Simulation summary

| Crystal | Space group | Functional | Remark | Result |
|---|---|---|---|---|
| Ba$_3$NiRu$_2$Ir$_3$Sb$_6$ | F222 | PET-OMat-S (machine-learned potential) | - | G$_{VRH}$ 23.82 GPa; VRH-averaged elastic modulus E 63.06 GPa; maximum phonon frequency at Γ (simulation cell) 218.4 1/cm; VRH Poisson's ratio 0.324; longitudinal wave velocity of the polycrystalline aggregate 3.243 km/s; transverse wave speed c$_T$ in a polycrystalline solid 1.655 km/s |
| TaMoTe4 | Pmn21 | DFT (LDA) | doubtful: it includes the strain energy of another functional's geometry | formation enthalpy -0.32 eV/atom |